DFT-r2SCAN predicts that the (110) surface of K2SrBr4 [Pbam] has an ionization energy of 5.87 eV.
r²SCAN+U gives Ca1 O8 Pb1 V2 [Pnnm] a net moment of 0.00 μB/atom.